amorphous InGaZnO4 of low density (4.75 g/cm³), Zn atom (bonded to 3 O and 1 H; to 4 O without the defect; 2.14 Å from the defect) at an O vacancy holding one H (charge +1; as H on metal; the missing O was bonded to 1 Ga and 3 Zn; nearest metals Ga at 1.7 Å, Zn at 2.0 Å, Zn at 2.3 Å, Zn at 2.6 Å and Ga at 3.8 Å) / HSE06 on r2SCAN geometries (remark: such values missed their lab check; a learned potential made the glass) / zinc-67 quadrupolar coupling C_Q: 44.4 MHz